DFT results

We ran HSE06 on Ba2LaNbO6 [I4/m, No. 87] and found that its lattice parameter along the a axis is 6.057 angstrom, its lattice constant c is 8.723 angstrom, its ρ is 6.251 g cm⁻³ and its average nearest-neighbor distance is 2.186 angstrom.